Computed values

At the PET-OMat-S (machine-learned potential) level, a (100) slab of orthorhombic TiPtSi2 (space group #31) (8.1 Å thick film) shows a surface energy of 1.1 J/m2.
At the DFT (PBEsol) level, a (11-20) slab of rhombohedral ordered Sn0.5Ge0.25Si0.25 (space group #160) (film thickness: 8.6 Å, termination: H) shows an electron affinity of 3.6 eV.
According to SevenNet-0 (machine-learned potential), monoclinic In2Ga3AlSb6 (space group #6) has a formation energy of -0.1 eV/atom.
At the DFT (PBE) level, a (111) slab of cubic CuAl3 (space group #221) (4.5 Å thick film) shows a work function of 4.2 eV.
At the DFT (LDA) level, a sheet of MoSeTe (space group P-3m1) (3 layers) shows a calculated smallest direct gap of 1.243 eV.
According to DFT (PBEsol), a (110) slab of tetragonal CoPd2Ni2 (space group #107) (3.7 Å thick film) has a magnetic moment of 0.9 μB/atom.
At the DFT (PBE) level, the (001) surface of marcasite FeTe2 (space group Pnnm) (5.8 Å film) (remark: doubtful) shows a surface energy of 1.0 J/m2.
According to r²SCAN+rVV10, a freestanding sheet of monoclinic CuNi3I8 (space group #12) (1-layer-thick film) has a density of states within about 0.2 eV of the Fermi level of 0.380 states/eV per atom, a spin polarisation near the Fermi level of -0.28 % and a largest spin moment on one atom of 1.350 μB.
According to MACE-MPA-0 (machine-learned potential), monoclinic Ni3Bi4 (space group #12) has a bulk modulus of 76 GPa.
According to DFT (PBEsol), a (0001) slab of geikielite (magnesium titanium trioxide) (space group #148) (13.9 Å thick film) has an ionization potential of 5.9 eV.
At the PET-MAD-S 1.6 (machine-learned potential) level, a (100) slab of stishovite (silicon(IV) oxide) (space group #136) (12.7 Å thick film) shows a surface energy of 1.3 J/m2. In experiments on SiO2 (phase not stated), the mean surface energy is 0.3 J/m².
At the PBE+D3(BJ) level, a freestanding sheet of monoclinic ZrSn3S8 (space group #10) (1-layer-thick film) shows an electron affinity of 5.8 eV.